Computed values

## Ti4Pt4Si3Ge [P-43m]
DD-r²SCANH results
computed energy band gap: 1.37 eV